Calculated properties

According to rev-vdW-DF2, AlClF₂ on the Al/Rh-terminated (110) surface of RhAl (remark: some starts fell apart, so it may be short-lived) has a shortest interfacial Al–Rh bond, adsorbate Al to surface Rh of 2.45 Å, a shortest aluminum-aluminum bond from adsorbate to surface of 2.83 Å, a shortest interfacial Cl–Rh bond, adsorbate Cl to surface Rh of 2.58 Å, a shortest interfacial F–Al bond, adsorbate F to surface Al of 1.89 Å, a d(Al–Cl) in the adsorbate of 2.27 Å and a length of the longest Al-F bond within the adsorbed species of 1.83 Å.
According to rev-vdW-DF2, AlHF₂ on Rh(111) (remark: a bond is so stretched that an adsorbate may be little more than its pieces) has a shortest interfacial Al–Rh bond, adsorbate Al to surface Rh of 2.48 Å, a shortest interfacial H–Rh bond, adsorbate H to surface Rh of 1.61 Å and a length of the longest Al-F bond within the adsorbed species of 1.71 Å.